Computed values

With optB88-vdW//rev-vdW-DF2, we obtain for H2O* → OH* + H* on EtCp-precovered Mo(110) (2.3 EtCp/nm²) (1.75 nm² cell) (remark: the same calculation in rev-vdW-DF2 missed its lab check on clean surfaces' barriers; the clean surface's cell may differ in width) a change in transition-state energy from the clean surface, with both energies relative to the gas of 0.22 eV.
Calculations on RuO(CH2CHCHCH2)* → Ru(CH2CHCHCH2)* + O* on Ru(10-15) with 8.9 × 10¹⁴ O atoms/cm² present beforehand (1.35 nm² cell) with RPBE//rev-vdW-DF2 (remark: the layer rearranges into a higher form than its reference, and a lower one may exist; the search may have missed a lower arrangement of the layer; the clean surface was searched harder than the layer; it binds differently on the clean surface) yield a change in transition-state energy from the clean surface, with both energies relative to the gas of 3.39 eV.
With rev-vdW-DF2, we obtain for HCHO* → CH2* + O* on Rh(111) with 2.5 nm⁻² of preadsorbed N,N'-dimethylacetamidinate (1.57 nm² cell, Me-amd: N,N'-dimethylacetamidinate) (remark: this method missed its lab check on clean surfaces' barriers; the clean surface's cell may differ in width) a change in transition-state energy from the clean surface, with both energies relative to the gas of -0.02 eV.
Calculations on the surface reaction O2(ad) → 2 O(ad) on Ir(211) with coadsorbed cyclopentadienyl at 1.6 nm⁻² (1.82 nm² cell) with r²SCAN+rVV10//rev-vdW-DF2 (remark: the same calculation in rev-vdW-DF2 missed its lab check on clean surfaces' barriers; the clean surface's value is doubtful; the clean surface's cell may differ in width) yield a change in transition-state energy from the clean surface, with both energies relative to the gas of -0.05 eV.
Calculations on Si3H8* → SiH3SiH2SiH2* + H* on Co/Si-terminated CoSi(100) with 3.4 preadsorbed CO per nm² (1.17 nm² cell) with r²SCAN+rVV10//rev-vdW-DF2 (remark: the same calculation in rev-vdW-DF2 missed its lab check on clean surfaces' barriers; the slab's lower magnetic state isn't used; the clean surface's value is doubtful) yield a change in transition-state energy from the clean surface, with both energies relative to the gas of 1.05 eV.